triclinic C9H4OF4 (space group P1, No. 1) / r2SCAN+rVV10 / effective hole mass 22° away from the [111] direction 2.2 mₑ / effective hole mass 22° away from the [1−1−1] direction 4.3 mₑ
orthorhombic K8P2S (space group Immm, No. 71) / r2SCAN+rVV10 / mh* along a 3.6 mₑ / hole effective mass along the c axis 4.8 mₑ / hole effective mass along the b axis 5.6 mₑ
monoclinic PrCe2Na3S6 (space group C2/m, No. 12) / r²SCAN / hole effective mass along the b axis 33 mₑ / mh* along a 33 mₑ
Sc3AlC3 (space group Pnma) / r²SCAN / hole effective mass along the b axis 0.22 mₑ / mh* along a 2.8 mₑ / hole effective mass along the c axis 5.2 mₑ
monoclinic Y3NTe3 (space group P2_1/c, No. 14) / r2SCAN+rVV10 / effective hole mass 13° away from the [101] direction 0.24 mₑ / effective hole mass 9° away from the [10−1] direction 0.79 mₑ / hole effective mass along the b axis 1.1 mₑ
monoclinic C7H14AgF3O3S4Si (space group P2_1, No. 4) / r2SCAN+rVV10 / hole effective mass along the b axis 1.2 mₑ / mh* along a 50 mₑ
hexagonal potassium dimesoperiodate (K4I2O9) (space group P6_3/mmc, No. 194) / r²SCAN / mh* (ab plane) 4.8 mₑ
C15H11NO4S (space group P-1) / r2SCAN+rVV10 / effective hole mass 8° away from the [1−1−1] direction 4.8 mₑ / hole eff. mass (17° from bc-plane normal) 12 mₑ
monoclinic CrCsP2O2Se4S (space group C2, No. 5) / r2SCAN+rVV10 / hole mass 17° off the a-axis 0.55 mₑ / mh at 17° to the (001) plane normal 11 mₑ
AgCd2GaSe2S2 (space group Cm) / r2SCAN+rVV10 / hole effective mass along the b axis 0.22 mₑ / hole effective mass at 9° from the c axis 2.0 mₑ / hole eff. mass (9° from bc-plane normal) 3.6 mₑ
Bi4B6O15 (space group C2/c) / r²SCAN / hole effective mass along the b axis 5.4 mₑ / effective hole mass 8° away from the [10−1] direction 8.6 mₑ / effective hole mass 19° away from the [101] direction 15 mₑ
monoclinic Pu2Cl3F2 (space group C2/m, No. 12) / r²SCAN / effective hole mass 24° away from the [101] direction 14 mₑ